r2SCAN meta-GGA gives AgAlSnTeS₃ (P1, triclinic) a static dielectric constant ε_0 of 9.5.

DFT (PBEsol) gives MgAg₂GeS₄ (I4̄2m, tetragonal) a lowest optical phonon frequency at Γ (imaginary shown as negative) of 48.83 cm⁻¹.